Computed values

aqueous-phase [RuI(H2O)5]2+, octahedral, doublet
functional: B3LYP-D4/C-PCM with 12 explicit outer waters
mean bond length from Ru to I: 2.695 Å
mean bond length from Ru to water: 2.074 Å
number of hydrogen bonds donated to the outer waters: 10
number of hydrogen bonds accepted from the outer waters: 1